Computed values

Within DFT (PBE), NaAg3I4 [P-43m, #215] is found to have an atomic volume of 38.4 Å³/atom.

Within rev-vdW-DF2, W2S3Se [P3m1, #156] is found to have a D(E) averaged from about 0.2 eV below to about 0.2 eV above E_F of 0.323 states/eV per atom.